DFT results

Ag interstitial near the amorphous Al2O3/amorphous InGa3Zn2O8 interface, 1.5 Å into the amorphous InGa3Zn2O8 from interface 2, bonded to 4 O at charge +3, bonded to 3 O + 1 Zn at charge +1 | HISS (remark: one site in one model; includes a wider rearrangement of the stack; the defect moves or rebonds away from this site; not converged with the cell's size) | +3/+2 trap level above the valence band edge of amorphous InGa3Zn2O8: 1.08 eV | +2/+1 trap level above the valence band edge of amorphous InGa3Zn2O8: 1.31 eV